DFT results

Calculations on CsBa2Cr2F11 (I4/mmm) with r2SCAN+U yield a density of 4.34 g/cm³ and an energy above competing phases of -5 meV/atom. Calculations on Y5Mo2O12 (C2/m) with r²SCAN yield a density of 5.50 g/cm³, an energy above competing phases of -34 meV/atom and a cohesive energy of 6.82 eV/atom. With r2SCAN+U, we obtain for HfVO4 (C2/m) a density of 6.25 g/cm³ and an energy above competing phases of 48 meV/atom. Calculations on Ti3TaIn2C2 (P3m1) with r2SCAN+rVV10 yield a density of 8.03 g/cm³, an energy above competing phases of 1 meV/atom, a cohesive energy of 6.23 eV/atom and a states at Fermi level of 0.33 per eV per atom. With r2SCAN+rVV10, we obtain for SrAs2O4 (C2/m) a density of 4.20 g/cm³, an energy above competing phases of 60 meV/atom and a cohesive energy of 4.70 eV/atom. With r2SCAN+rVV10, we obtain for beta-SrCN2 (R-3m) a density of 3.12 g/cm³, an energy above competing phases of -391 meV/atom and a cohesive energy of 5.82 eV/atom. Calculations on Sc7Hf16VN16 (Fmmm) (non-spin-polarized) with r²SCAN yield a density of 10.33 g/cm³, a cohesive energy of 6.83 eV/atom and a states at Fermi level of 0.423 per eV per atom. Calculations on La8Ir24ZnGa15 (Cmm2) with r²SCAN yield a density of 13.40 g/cm³, an energy above competing phases of 0 meV/atom, a cohesive energy of 5.87 eV/atom and a states at Fermi level of 0.56 per eV per atom. Calculations on Al8SnO14 (Pmc2_1) with r²SCAN yield a density of 3.36 g/cm³, an energy above competing phases of 159 meV/atom and a cohesive energy of 6.08 eV/atom. With r²SCAN, we obtain for Tb2Hf2O7 (Fd-3m) a density of 9.10 g/cm³ and an energy above competing phases of 20 meV/atom. With r²SCAN, we obtain for Ta2WOs (Fm-3m) a density of 18.73 g/cm³, an energy above competing phases of -39 meV/atom, a cohesive energy of 8.35 eV/atom and a states at Fermi level of 0.23 per eV per atom. Calculations on YTaC2 (R-3m) with r²SCAN yield a density of 9.27 g/cm³, an energy above competing phases of -13 meV/atom, a cohesive energy of 7.46 eV/atom and a states at Fermi level of 0.14 per eV per atom. Calculations on Gd(OH)S (Pnma) with r²SCAN yield a density of 6.01 g/cm³, an energy above competing phases of 35 meV/atom and a cohesive energy of 5.23 eV/atom. Calculations on PtSnTe (P2_13) with r²SCAN yield a density of 10.46 g/cm³, an energy above competing phases of 14 meV/atom and a cohesive energy of 4.29 eV/atom. Calculations on NaBa3O (P6_3/mmc) with r²SCAN yield a density of 3.58 g/cm³, an energy above competing phases of 92 meV/atom, a cohesive energy of 3.06 eV/atom and a states at Fermi level of 0.89 per eV per atom. With r2SCAN+rVV10, we obtain for Sc3SiTe2 (P-3m1) a density of 4.88 g/cm³, an energy above competing phases of 41 meV/atom, a cohesive energy of 4.92 eV/atom and a states at Fermi level of 0.39 per eV per atom. Calculations on Pd32N (Pm-3m) (non-spin-polarized) with r²SCAN yield a density of 11.67 g/cm³, a cohesive energy of 4.07 eV/atom and a states at Fermi level of 1.781 per eV per atom. Calculations on TiNb3N4 (Pm-3m) with r²SCAN yield a density of 7.60 g/cm³, an energy above competing phases of 178 meV/atom, a cohesive energy of 6.70 eV/atom and a states at Fermi level of 0.46 per eV per atom. Calculations on ordered Hg0.2Cd0.8Te (R3m) with r2SCAN+rVV10 yield a density of 6.16 g/cm³, an energy above competing phases of 1 meV/atom and a cohesive energy of 2.29 eV/atom. With r²SCAN, we obtain for Ra2HoAsO6 (Fm-3m) a density of 9.22 g/cm³ and an energy above competing phases of 92 meV/atom. In the lab, CuGaO2 (R-3m) shows a density of 6.034 g/cm³ (X-ray). With r2SCAN+rVV10, we obtain for delafossite CuGaO2 (R-3m) a density of 6.33 g/cm³, an energy above competing phases of -12 meV/atom and a cohesive energy of 4.74 eV/atom. Calculations on BaPtAs2 (Cmcm) with r²SCAN yield a density of 7.51 g/cm³, an energy above competing phases of 20 meV/atom and a cohesive energy of 4.34 eV/atom. With r2SCAN+rVV10, we obtain for Li3ScBr6 (C2) a density of 3.73 g/cm³, an energy above competing phases of 3 meV/atom and a cohesive energy of 3.61 eV/atom. Calculations on Ti2SbSe6 (C2/m) with rev-vdW-DF2 yield a density of 5.32 g/cm³, an energy above competing phases of 49 meV/atom and a states at Fermi level of 0.32 per eV per atom. With r²SCAN, we obtain for VS4I (P-1) a density of 3.06 g/cm³, an energy above competing phases of 20 meV/atom, a cohesive energy of 3.49 eV/atom and a states at Fermi level of 0.30 per eV per atom. Calculations on MgZr4N5 (I4/m) with r2SCAN+rVV10 yield a density of 6.52 g/cm³, an energy above competing phases of 13 meV/atom, a cohesive energy of 6.87 eV/atom and a states at Fermi level of 0.20 per eV per atom. With r²SCAN, we obtain for ZnAlAsS (R3m) a density of 3.90 g/cm³, an energy above competing phases of 2 meV/atom and a cohesive energy of 3.52 eV/atom. With r2SCAN+rVV10, we obtain for BaSn3O4 (P2_1/c) a density of 5.58 g/cm³, an energy above competing phases of 176 meV/atom and a cohesive energy of 4.79 eV/atom. Measurements on ScS (Fm-3m) find a density of 3.66 g/cm³ (NaCl type, 298 K). With r²SCAN, we obtain for rock-salt ScS a density of 3.62 g/cm³, a cohesive energy of 5.58 eV/atom and a states at Fermi level of 0.513 per eV per atom. With r2SCAN+rVV10, we obtain for AlTe (P6_3/mmc) (non-spin-polarized) a density of 4.09 g/cm³ and a cohesive energy of 3.56 eV/atom. With r²SCAN, we obtain for Hf3Pd5 (P4/mmm) a density of 12.90 g/cm³, an energy above competing phases of -6 meV/atom, a cohesive energy of 5.75 eV/atom and a states at Fermi level of 0.44 per eV per atom. With r²SCAN, we obtain for Ti2Nb3B6 (Cmmm) a density of 6.34 g/cm³, an energy above competing phases of 19 meV/atom, a cohesive energy of 6.90 eV/atom and a states at Fermi level of 0.20 per eV per atom.